Computed values

* H2O* → OH* + H* on Ru(10-11): harmonic transition-state theory on optB88-vdW//rev-vdW-DF2 (remark: the same calculation in rev-vdW-DF2 missed its lab check on barriers) log10(k_1/s⁻¹), forward step, T = 200 °C 6.7, log10(k_1/s⁻¹), forward step, T = 300 °C 7.6, log10(k_1/s⁻¹), forward step, T = 400 °C 8.3, lg(k_rev/s⁻¹) at 300 °C, site-normalised, unit coverages 1.3, common logarithm of the reaction probability per molecule striking the surface from the gas at 300 °C -1.9
* H2* → 2 H* on O-precovered Mo(110) (10.7 O/nm²), 1.12 nm² cell: harmonic transition-state theory on r2SCAN+rVV10//rev-vdW-DF2 (remark: the same calculation in rev-vdW-DF2 missed its lab check on clean surfaces' barriers; the layer has a lower arrangement that the search missed) log10(k_1/s⁻¹), forward step, T = 200 °C 12.1, log10(k_1/s⁻¹), forward step, T = 300 °C 12.2, log10(k_1/s⁻¹), forward step, T = 400 °C 12.3, base-10 logarithm of the reaction probability per incident gas molecule at 300 °C, if not blocked by the layer -0.3